Calculated properties

MnFe₂Al (No. 123)
functional: r2SCAN meta-GGA
theoretical bandgap energy: 0.00 eV